Calculations on Ag2CuO4Rh (P2/m) with r2SCAN+U yield an average QTAIM charge of Ag of 0.54 e, an average QTAIM charge of Cu of 1.22 e, an average QTAIM charge of Rh of 1.61 e and an average QTAIM charge of O of -0.98 e.
Calculations on Ir4Ti5W (P4/mmm) with r2SCAN yield an average QTAIM charge of Ti of 1.48 e, an average QTAIM charge of W of -1.09 e and an average QTAIM charge of Ir of -1.57 e.
With r2SCAN, we obtain for NdNi2P2 (I4/mmm) an average QTAIM charge of Nd of 1.58 e, an average QTAIM charge of Ni of -0.01 e and an average QTAIM charge of P of -0.78 e.
Calculations on Li3PaSe6U2 (C2/m) with r2SCAN yield an average QTAIM charge of Li of 0.91 e, an average QTAIM charge of Pa of 1.91 e, an average QTAIM charge of U of 1.73 e and an average QTAIM charge of Se of -1.35 e.
With r2SCAN, we obtain for Cu2InVSe4 (Ama2) an average QTAIM charge of Cu of 0.38 e, an average QTAIM charge of In of 0.71 e, an average QTAIM charge of V of 1.38 e and an average QTAIM charge of Se of -0.71 e.
With r2SCAN, we obtain for HfN2NpTe (P21/m) an average QTAIM charge of Np of 2.08 e, an average QTAIM charge of Hf of 2.31 e, an average QTAIM charge of N of -1.63 e and an average QTAIM charge of Te of -1.12 e.
Calculations on BaZnGa (Imm2) with r2SCAN yield an average QTAIM charge of Ba of 1.14 e, an average QTAIM charge of Zn of -0.44 e and an average QTAIM charge of Ga of -0.70 e.
With r2SCAN, we obtain for SrRh2As2 (P4/nmm) an average QTAIM charge of Sr of 1.40 e, an average QTAIM charge of Rh of -0.43 e and an average QTAIM charge of As of -0.27 e.
With r2SCAN, we obtain for PdRhScSn (F-43m) an average QTAIM charge of Sc of 1.61 e, an average QTAIM charge of Rh of -1.07 e, an average QTAIM charge of Pd of -0.84 e and an average QTAIM charge of Sn of 0.30 e.
With r2SCAN, we obtain for Si2SnSr2 (Cmmm) an average QTAIM charge of Sr of 1.33 e, an average QTAIM charge of Sn of -0.90 e and an average QTAIM charge of Si of -0.88 e.
Calculations on Ba2Re6S11 (R-3c) with r2SCAN yield an average QTAIM charge of Ba of 1.54 e, an average QTAIM charge of Re of 0.99 e and an average QTAIM charge of S of -0.82 e.
With r2SCAN, we obtain for MnP-type palladium monosilicide an average QTAIM charge of Pd of -0.62 e and an average QTAIM charge of Si of 0.62 e.
Calculations on BCu2GaSe4 (I-4) with r2SCAN yield an average QTAIM charge of Cu of 0.41 e, an average QTAIM charge of Ga of 1.05 e, an average QTAIM charge of B of 0.80 e and an average QTAIM charge of Se of -0.67 e.
Calculations on CuGa3La2 (P-6m2) with r2SCAN yield an average QTAIM charge of La of 1.46 e, an average QTAIM charge of Cu of -0.69 e and an average QTAIM charge of Ga of -0.74 e.
Calculations on Ba5P3 (P63/mcm) with r2SCAN+rVV10 yield an average QTAIM charge of Ba of 1.19 e and an average QTAIM charge of P of -1.89 e.
With r2SCAN, we obtain for Cu2Li2PuSe4 (C2/m) an average QTAIM charge of Li of 0.91 e, an average QTAIM charge of Cu of 0.35 e, an average QTAIM charge of Pu of 1.73 e and an average QTAIM charge of Se of -1.06 e.